First-principles data

| formula | symmetry | case | method | remark | result |
|---|---|---|---|---|---|
| ScP | P63/mmc | - | r2SCAN meta-GGA | - | bulk elastic modulus 102 GPa |
| Mg16ZrSn8Ge7P32 | I-4 | (103) surface | r2SCAN meta-GGA | may be polar | surface energy γ 0.89 J m-2 |
| TiGeSi | Cmcm | compare: mixture | PBEsol against the same mixture relaxed again | - | E(compound) − E(competing-phase mixture) in PBEsol -23 meV/atom |
| Bi5Fe2O12 | C2/m | - | r2SCAN meta-GGA | - | largest site-resolved magnetic moment 3.44 μ_B; saturation magnetic polarisation Js 0.00 T; energy of the lowest non-ferromagnetic order relative to the ferromagnetic state -15 meV per magnetic atom |
| orthorhombic silicon diarsenide | Pbam | - | r²SCAN+rVV10 | - | theoretical monolayer Eg,dir − Eg 0.00 eV; ionisation energy of a free-standing layer 5.55 eV; work function difference ΔΦ between the two faces of a free-standing layer 0.00 eV; theoretical band gap increase from bulk to freestanding monolayer 0.55 eV; total magnetic moment per area of an isolated single layer 0 μB per nm² |
| Nd5AlSe4 | I4/m | - | r²SCAN+rVV10 | 4f moments left out | magnetization M 0.00 μ_B/atom |
| layered perovskite Ca3Ti2O7 | - | - | r2SCAN meta-GGA | - | bulk elastic modulus 156 GPa |
| Na4BaTi2Si10B2O30 | P-1 | - | r2SCAN meta-GGA | - | ΔHf -2.97 eV atom⁻¹ |